Simulation summary

| compound | symmetry | system | theory | remark | result |
|---|---|---|---|---|---|
| LuSi | Cmcm | (101)-oriented single crystal, current in the (101) plane at 90° to [101̄], completely diffuse boundary scattering at the surfaces | r²SCAN + a Boltzmann size-effect model | not checked against measurements; its bulk resistivity comes from a calculation that missed its lab check | thin-film resistivity at 295 K (5 nm thick) 77.1 μΩ cm; thin-film resistivity at 295 K (10 nm thick) 53.4 μΩ cm; thin-film resistivity at 295 K (20 nm thick) 41.5 μΩ cm |
| amorphous In-Ga-O with In:Ga = 1:1 | - | Ga atom (bonded to 4 O; 2.94 Å from the defect) at interstitial H (charge -1; as H on metal; nearest metals In at 1.8 Å, Ga at 2.7 Å, In at 2.8 Å, Ga at 2.9 Å and Ga at 3.1 Å) | r²SCAN | not checked against measurements; a learned potential made the glass; usually not the lowest form at this charge; without the cell's charged background, about 0.2 eV higher per unit of positive charge; with the core hole its sign may differ | initial-state Ga 1s binding-energy shift (relative to its element's mean in the defect-free film) 0.17 eV; initial-state Ga 1s binding-energy shift (relative to the same atom without the defect) 0.00 eV |